Calculated properties

oxygen vacancy point defect in non-crystalline SnO2, averaged over sites / HISS (remark: a learned potential made the glass; not checked against measurements; some of its traps are shallow in r2SCAN, and may ionise in a larger cell; at some sites another trap is over 1 eV lower) / (2+/0) CTL below the CBM: -0.48 eV / energy separation E_C − E_T for the +2/0 transition, each charge state having made any downhill hop: -0.57 eV / ε(+2/0) below the CBM, with both charge states at the same site: -0.12 eV
O vacancy in amorphous In–Sn–Zn–O with a cation ratio In:Sn:Zn of 4:1:1, averaged over sites / HISS (remark: a learned potential made the glass; not checked against measurements; some of its traps are shallow in r2SCAN, and may ionise in a larger cell; leaves out sites that trap nothing; at some sites another trap is over 1 eV lower) / (2+/0) CTL below the CBM: -0.39 eV / energy separation E_C − E_T for the +2/0 transition, each charge state having made any downhill hop: -0.57 eV / ε(+2/0) below the CBM, with both charge states at the same site: 0.01 eV
fluorine-on-oxygen substitutional defect in Ga2O3 (amorphous), at the position of a host O atom formerly bound to Ga (1.84 Å), Ga (1.84 Å) and Ga (1.91 Å) / r2SCAN (remark: a learned potential made the glass; not checked against measurements; one site in one model; one of its charges may have a lower form; may include the glass's own relaxation; the ion has left its site, so it's more like an interstitial near a neutral vacancy; includes a lasting rearrangement of the glass) / (+/-) CTL below the CBM: -0.28 eV
V_O in low-density a-InGaZnO4 (5.24 g/cm³), 168-atom supercell, sample 6 / HSE06 (remark: a learned potential made the glass; not checked against measurements; the RPA puts such levels lower in energy) / CTL (+2/0) depth from the CBM, most stable site at each charge: 0.10 eV